Simulation summary

HSE06 gives O vacancy in the vicinity of the a-InGaZnO4/a-SiO2 interface (at a depth of 6.4 Å in amorphous InGaZnO4 from interface 1, with 1 Ga, 1 In and 1 Zn nearest neighbors) (remark: one site in one model) a net spin magnetic moment in charge state +2 of 0.00 μB and a smallest Ga-Zn spacing across the vacancy for defect charge +2 of 3.19 angstrom. HSE06 gives O vacancy in the vicinity of the a-InGaZn4O7/a-HfO2 interface (at a depth of 0.6 Å in amorphous InGaZn4O7 from interface 1, with 1 Ga, 1 Hf and 1 Zn nearest neighbors) (remark: one site in one model) a net spin magnetic moment in charge state +2 of 0.00 μB and a smallest Ga-Zn spacing across the vacancy for defect charge +2 of 4.23 angstrom. HSE06 gives interstitial-type O defect near the boundary of non-crystalline Al2O3 on non-crystalline InGaZn4O7 (a-InGaZn4O7, distance to interface 2: 0.6 Å, bonded neighbors at q = 0: 1 In, 1 O, 1 Zn, at q = -2: 1 Al, 2 In, 1 Zn) (remark: one site in one model) a net spin magnetic moment in charge state -2 of 0.00 μB, an O–Al bond length, the shortest bond of the O atom, in charge state -2 of 1.905 angstrom and an IAO atomic charge of O for the defect in charge state -2 of -0.94 e. HSE06 gives an adatom of Sb on free-standing monolayer 2H-MoTe2 (remark: the spin is unsure; such sites, shapes and spins missed their lab check) a spin magnetic moment per supercell, charge state 0 of 1 μB. HSE06-D3(BJ) on r²SCAN+rVV10 geometries gives one NO molecule on free-standing pristine hexagonal bilayer SiO2 (at the transition state for passing through) a net spin magnetisation of 1 μB and a calculated Γ-point energy gap Eg in a supercell with 84 sheet atoms of 2.72 eV. HSE06 gives O vacancy in the vicinity of the a-In3GaZn2O8/a-Al2O3 interface (interface 1, depth 3.2 Å into a-Al2O3, 3 aluminum neighbors) (remark: one site in one model) a net spin magnetic moment in charge state 0 of 0.00 μB and a minimum aluminum–aluminum separation across the vacancy in the 0 charge state of 2.58 angstrom. HSE06 predicts that an O vacancy with added F near the interface of amorphous Al2O3 on bixbyite In2O3(001) (0.0 Å into the bixbyite In2O3 from interface 1) (remark: one site in one model) has a net spin magnetic moment in charge state +1 of 0.00 μB, a F–Al bond length, the shortest bond of the F atom, in charge state +1 of 1.78 angstrom and an IAO atomic charge of F for the defect in charge state +1 of -0.51 e. rev-vdW-DF2 on r²SCAN+rVV10 geometries predicts that O/h-BN (one atom on a free-standing monolayer with a single N vacancy) (defect relaxes to a structure with nonequivalent sides, one referred to as upper, at the TS for threading through) has a net spin magnetisation of 1 μB. HSE06 gives S-site H in free-standing 2H-WS2 single layer (remark: such sites, shapes and spins missed their lab check) a spin magnetic moment per supercell, charge state -1 of 2 μB, a d_min(H–W) in charge state -1 of 2.02 angstrom and a Bader charge on H (q = -1) of -0.40 e. HSE06 gives the O-adatom defect on free-standing monolayer SnSe in the puckered phase (remark: the same atoms are lower as another defect; such sites, shapes and spins missed their lab check) a spin magnetic moment per supercell, charge state -2 of 0.0 μB, a d_min(O–Sn) in charge state -2 of 1.99 angstrom, an elevation of the oxygen atom above the sheet's outer plane of atoms with charge -2 of 1.19 angstrom and a Bader charge on O (q = -2) of -1.30 e. r2SCAN gives one extra Cu atom in amorphous SiC:H containing 42% H (q = +1, mean over supercells) (remark: the glass is a bond-switching model) a net magnetic moment (spin) before the hop of 0 μB, a nearest-neighbour distance of Cu in the initial state of migration of 1.64 angstrom and a strain energy of the amorphous host at the initial state of the hop of 1.14 eV. HSE06 gives interstitial-type H defect near the boundary of non-crystalline Hf0.5Zr0.5O2 on non-crystalline SiO2 (distance to interface 1 = 1.3 Å, in a-SiO2, CN(O) = 1 at q = +1, CN(Si) = 1 at q = -1) (remark: one site in one model; its depth differs with its charge) a net spin magnetic moment in charge state -1 of 0.00 μB, a H–Si bond length, the shortest bond of the H atom, in charge state -1 of 1.434 angstrom and an IAO atomic charge of H for the defect in charge state -1 of -0.15 e. HSE06 predicts that Ti_Se in free-standing monolayer 1T-PtSe2 (remark: the same atoms are lower as another defect; such sites, shapes and spins missed their lab check) has a spin magnetic moment per supercell, charge state -1 of 1 μB, a d_min(Ti–Pt) in charge state -1 of 2.43 angstrom and a Bader charge on Ti (q = -1) of 1.44 e. HSE06 gives V_O with added S near the a-Al2O3/a-InGaZnO4 interface (z = 6.4 Å into amorphous InGaZnO4, with z = 0 at interface 1) (remark: one site in one model; its depth differs with its charge) a net spin magnetic moment in charge state +3 of 1 μB, a S–O bond length, the shortest bond of the S atom, in charge state +3 of 1.549 angstrom, an IAO atomic charge of S for the defect in charge state +3 of 0.35 e and a Hirshfeld spin moment of the S atom carrying the most spin, charge state +3 of 0.42 μB. HSE06 predicts that Si-site C near the boundary between SiO2 and polar-face 4H-SiC (1.4 Å deep in 4H-SiC from interface 2, SiO2 on the (000-1) C face, 4-fold C-coordinated site) (remark: one site in one model) has a net spin magnetic moment in charge state 0 of 0.00 μB, a nearest-neighbor distance of the C atom, to C, charge state 0 of 1.651 angstrom and an IAO atomic charge of C for the defect in charge state 0 of 0.08 e. HSE06 gives interstitial-type H defect near the boundary of non-crystalline HfO2 on non-crystalline In2O3 (distance to interface 2 = 0.9 Å, in a-HfO2, CN(O) = 1 at q = +1, CN(In) = 2 at q = -1) (remark: one site in one model) a net spin magnetic moment in charge state -1 of 0.00 μB, a H–In bond length, the shortest bond of the H atom, in charge state -1 of 1.879 angstrom and an IAO atomic charge of H for the defect in charge state -1 of -0.19 e.